First-principles data

| formula | case | theory | remark | C-F bond length (min) [Å] | d_max(C–F) [Å] | carbon–carbon bond length [Å] | vertical position with respect to the top non-H surface atom prior to adsorption [Å] |
|---|---|---|---|---|---|---|---|
| bare (101̄0) face of GaN | C atom (bonded to 3 F and C; one of 2 alike) of intact adsorbed hexafluoroacetylacetone (enol), θ = 1.01 nm⁻² | r²SCAN+rVV10 | at best metastable, as a reacted form is lower | 1.33 | 1.35 | 1.55 | 3.2 |
| hydroxylated rutile SnO2(110), with 4.7 terminal OH and 4.7 bridging OH per nm² | C atom (in C2F3O2; bonded to 3 F and C) of the adsorbed product of the step OH* + CF3COOH → O2CCF3* + H2O, coverage 0.78 per nm² | r²SCAN+rVV10 | the product may have lower forms | 1.33 | 1.35 | 1.55 | 2.2 |